G0W0@ωB97X-D3(BJ)//ωB97X-D3(BJ) predicts that gaseous PtOBr (name: bromooxoplatinum) (remark: not checked against measurements; a ground state's spin is unsure; spin-contaminated) has an E$_B$ of occupied level 13 (numbered from the HOMO, degenerate levels grouped) of 14.6 eV, an E$_B$ of occupied level 14 (numbered from the HOMO, degenerate levels grouped) of 15.5 eV, an E$_B$ of occupied level 15 (numbered from the HOMO, degenerate levels grouped) of 15.8 eV, an E$_B$ of occupied level 16 (numbered from the HOMO, degenerate levels grouped) of 16.1 eV, an E$_B$ of occupied level 17 (numbered from the HOMO, degenerate levels grouped) of 24.7 eV and an E$_B$ of occupied level 18 (numbered from the HOMO, degenerate levels grouped) of 29.1 eV. G0W0@ωB97X-D3(BJ)//ωB97X-D3(BJ) predicts that gaseous WHEt5 (name: pentaethylhydridotungsten) (remark: not checked against measurements) has an E$_B$ of occupied level 13 (numbered from the HOMO, degenerate levels grouped) of 14.4 eV, an E$_B$ of occupied level 14 (numbered from the HOMO, degenerate levels grouped) of 14.7 eV, an E$_B$ of occupied level 15 (numbered from the HOMO, degenerate levels grouped) of 15.2 eV, an E$_B$ of occupied level 16 (numbered from the HOMO, degenerate levels grouped) of 15.8 eV, an E$_B$ of occupied level 17 (numbered from the HOMO, degenerate levels grouped) of 19.6 eV and an E$_B$ of occupied level 18 (numbered from the HOMO, degenerate levels grouped) of 19.9 eV. G0W0@ωB97X-D3(BJ)//ωB97X-D3(BJ) predicts that gaseous Co(tBu-dad) (name: (1,4-di-tert-butyl-1,4-diazabutadiene)cobalt) (remark: not checked against measurements; a ground state's spin is unsure) has an E$_B$ of occupied level 13 (numbered from the HOMO, degenerate levels grouped) of 10.7 eV, an E$_B$ of occupied level 14 (numbered from the HOMO, degenerate levels grouped) of 10.8 eV, an E$_B$ of occupied level 15 (numbered from the HOMO, degenerate levels grouped) of 11.4 eV, an E$_B$ of occupied level 16 (numbered from the HOMO, degenerate levels grouped) of 11.7 eV, an E$_B$ of occupied level 17 (numbered from the HOMO, degenerate levels grouped) of 12.0 eV and an E$_B$ of occupied level 18 (numbered from the HOMO, degenerate levels grouped) of 12.0 eV. G0W0@ωB97X-D3(BJ)//ωB97X-D3(BJ) predicts that gaseous InMeEt (name: ethyl(methyl)indium) (remark: not checked against measurements) has an E$_B$ of occupied level 13 (numbered from the HOMO, degenerate levels grouped) of 23.4 eV, an E$_B$ of occupied level 14 (numbered from the HOMO, degenerate levels grouped) of 23.8 eV and an E$_B$ of occupied level 15 (numbered from the HOMO, degenerate levels grouped) of 24.1 eV.